We ran r2SCAN+rVV10 on 1T-TaSe2/ML PdSe2 and found that its change of vacuum level on adding the sheet is 0.010 eV.

We ran r2SCAN+rVV10 on 1T-TaSe2/ML WSe2 and found that its change of vacuum level on adding the sheet is -0.160 eV.

We ran r2SCAN+rVV10 on TaSe2/ML BiOBr and found that its change of vacuum level on adding the sheet is -0.056 eV.

We ran r2SCAN+rVV10 on NiSi2(111)/ML ZrSe2 and found that its change of vacuum level on adding the sheet is 0.478 eV.